DFT (PBEsol) gives rock-salt HfN (partner: Mg(0001)) an interfacial work of adhesion Wa to (0001)-oriented magnesium, computed with the PBEsol functional of 1.17 J/m2, a PBEsol wetting ratio with Mg(0001) of 0.931 and a PBEsol interfacial energy with Mg(0001) of 1.15 J/m2. DFT (PBEsol) gives La8Co (space group Fm-3m) (partner: Mg(0001), face: (1 1 1)) (remark: relaxed again to a volume 11% smaller than its try's) an interfacial work of adhesion Wa to (0001)-oriented magnesium, computed with the PBEsol functional of 1.33 J/m2, a PBEsol wetting ratio with Mg(0001) of 1.06 and a PBEsol interfacial energy with Mg(0001) of 0.00 J/m2. DFT (PBEsol) gives body-centered cubic V (partner: Mg(0001), face: (1 1 0)) an interfacial work of adhesion Wa to (0001)-oriented magnesium, computed with the PBEsol functional of 2.31 J/m2. DFT (PBEsol) gives ThNiAs2 (space group P4/nmm) (partner: Mg(0001), face: (1 1 0)) an interfacial work of adhesion Wa to (0001)-oriented magnesium, computed with the PBEsol functional of 2.03 J/m2 and a PBEsol wetting ratio with Mg(0001) of 1.612.